DFT results

Within G₀W₀@r2SCAN, LaC2BrO6 (space group C2/c) is found to have a calculated band gap by G0W0 of 6.29 eV.
Within HSE06, Cs2SnO3 (space group Cmcm) is found to have a net moment of 0.00 μB/atom.
Within optB86b-vdW, monoclinic SiAs is found to have a volume of 22.7 Å³/atom.
Within r2SCAN, LaSc2Cu9 (space group R-3m) is found to have a density of 7.33 g/cm³, an energy above competing phases of 26 meV/atom, a cohesive energy of 4.10 eV/atom and a states at Fermi level of 0.56 per eV per atom.
Ge3SiO8 (space group P3221) was studied in HSE06, where its energy of formation equals -1.99 eV/atom.
Cu3InTe4 (space group P-4m2) was studied in r2SCAN+rVV10, where its volume equals 27.0 Å³/atom.
Ba2OTe (space group P4/nmm) was studied in HSE06, where its energy of formation equals -2.14 eV/atom.
Within r2SCAN, Nb4GaC2(20-21) (space group P6_3/mmc) is found to have a surface energy of 2.44 J/m2.
Mn4Ni15Ga(115) (space group P4/mmm) was studied in r2SCAN, where its adsorption energy of H2O by r2SCAN equals -0.53 eV, its adsorption energy of NH3 by r2SCAN equals -0.78 eV and its adsorption energy of H2O less that of NH3 by r2SCAN equals 0.259 eV.
Within optB88-vdW, VBr3 (space group R-3) is found to have a net moment of 0.50 μB/atom.
Cu4FeS4 (space group I-42m) was studied in r2SCAN, where its energy of formation equals -0.39 eV/atom.
Within r2SCAN, brownmillerite Sr2MnGaO5 is found to have a net moment of 0.00 μB/atom.
Within r2SCAN, YCu2P2 (space group P-3m1) is found to have a volume of 16.8 Å³/atom.
Within r2SCAN+U, In11TiMo12O48 (space group P1) is found to have a volume of 12.0 Å³/atom.
Within r2SCAN, GdNiC2(111) (space group Amm2) (remark: on the GdNi side of (111), next to Gd) is found to have a barrier to splitting adsorbed H2 in r2SCAN of 0.08 eV and a transition-state energy for splitting H2 in r2SCAN of -0.10 eV.
Zn3Te2Se (space group Cc) was studied in HSE06, where its calculated band gap equals 2.08 eV.
Hf2Ti3Ge4(11-3) (space group P2_1/c) was studied in r2SCAN, where its surface energy equals 1.95 J/m2.
CdAsP (space group P43212) was studied in HSE06, where its calculated least direct gap equals 2.17 eV.
Ti2Si3(112) (space group Pmmn) was studied in RPBE, where its adsorption energy of whole H2 in RPBE equals -0.21 eV.
Within r2SCAN, CaBe2N2(10-11) (space group P-3m1) is found to have an ionization energy of 3.13 eV.
Within PBEsol, C15 HfNi2(211) (spin polarisation off) is found to have a work function of 4.32 eV.
Within r2SCAN+U, a neutral O vacancy defect in Co2Si(P2O7)2 (space group C2/c) (oxygen chemical potential at its upper limit) is found to have a defect formation energy of 4.39 eV.
SrZrSe3 (space group Pnma) was studied in HSE06, where its complexity factor of the holes in HSE06 equals 1.1, its hole mass in HSE06, in the lightest direction equals 0.26 mₑ, its hole mass in HSE06, in the heaviest direction equals 1.09 mₑ, its least vertical distance from the holes' band to the next, near its edge, in HSE06 equals 0.13 eV, its assured complexity factor of the holes in HSE06 equals 1.1 and its assured density-of-states mass of the holes in HSE06 equals 0.43 mₑ.
Within HSE06 with spin-orbit coupling, Ag2GeTe2S (space group Cmc21) is found to have a calculated band gap of 0.62 eV.